DFT results

Q: What does r²SCAN give for Ti6PdGe (space group Pm-3)?
A: The K$_{0}$ is 137 GPa.

Q: What does r²SCAN give for Sr$_{2}$PdPtAl$_{4}$ (space group Amm2)?
A: The K$_{0}$ is 61 GPa.

Task: estimate the r²SCAN result for Ni$_{6}$Zn$_{2}$C (space group P4/mmm).
Answer: K$_{0}$ 201 GPa

Task: estimate the r²SCAN result for Sr$_{5}$CaMg$_{4}$ (space group P4/mmm).
Answer: K$_{0}$ 19 GPa

Task: estimate the r²SCAN result for La5Co2Ga (space group I4/mcm).
Answer: K$_{0}$ 42 GPa

Q: What does r²SCAN give for Mn$_{4}$Cu$_{2}$Ga$_{2}$N (space group P4/mmm)?
A: The K$_{0}$ is 101 GPa.

Task: estimate the r²SCAN result for Sc$_{3}$Pd$_{2}$Al (space group P4/mmm).
Answer: K$_{0}$ 93 GPa

Q: What does r²SCAN give for Ca$_{3}$Mg$_{2}$Zn$_{7}$ (space group R-3m)?
A: The K$_{0}$ is 52 GPa.